1. CuCaAs [Pnma, #62]: r2SCAN volume per atom 19.1 A^3/atom